At the r2SCAN level, CuFeCr4Se4S4 (F-43m) shows a Cu–S nearest-neighbor distance of 2.36 Å, a Fe–Se nearest-neighbor distance of 2.36 Å and a Cr–S nearest-neighbor distance of 2.39 Å.
According to r²SCAN+rVV10, ordered Ta0.25Nb0.75Te2 (P-6m2, #187) has a 5d orbital population per Ta atom (occupied states) of 4.1, a mean energy of the filled tantalum 5d states measured from the Fermi level of -2.44 eV, a 4d orbital population per Nb atom (occupied states) of 4.3, a mean energy of the filled niobium 4d states measured from the Fermi level of -2.36 eV, a 5s orbital population per Te atom (occupied states) of 1.8 and a mean energy of the filled tellurium 5s states measured from the Fermi level of -11.20 eV.
At the r2SCAN level, Fe8Mo3Hf (P3m1, #156) shows a 5d orbital population per Hf atom (occupied states) of 3.2, a mean energy of the filled hafnium 5d states measured from the Fermi level of -2.34 eV, a 4d orbital population per Mo atom (occupied states) of 5.4, a mean energy of the filled molybdenum 4d states measured from the Fermi level of -2.15 eV, a 3d orbital population per Fe atom (occupied states) of 6.7 and a mean energy of the filled iron 3d states measured from the Fermi level of -2.62 eV.
At the HSE06 level, caesium tetraiodomercurate (P21/m, #11) shows a theoretical VBM–CBM gap of 2.8 eV.